Calculated properties

| formula | space group | experimental value | theory | result |
|---|---|---|---|---|
| Hg2TeBr3 | P2_1/c, No. 14 | - | r²SCAN+rVV10 | electron occupation of the 4p subshell per bromine atom 5.6; DOS-weighted average of E − E_VBM over occupied Br 4p states -1.60 eV |
| RbSb | P2_1/c, No. 14 | RbSb (P212121): band gap 0.88 eV | r²SCAN+rVV10 | calculated minimum vertical band gap in the presence of SOC 0.89 eV |